crystal & system & theory & remark & transition level above valence band of ZnO (+1/0) [eV] & transition level below conduction band of ZnO (+1/0) [eV] & transition level above valence band of amorphous Al2O3 (+1/0) [eV] & transition level below conduction band of amorphous Al2O3 (+1/0) [eV] \\
\hline
oxygen vacancy (V_O) close to the interface of ZnO(11-20) with amorphous Al2O3 & distance to interface 2 = 4.2 Å, in a-Al2O3, Al coordination number 3 & HSE06 hybrid DFT & one site in one model; one charge is only metastable; this method missed its lab check & 2.61 & -0.09 & 2.94 & 2.50 \\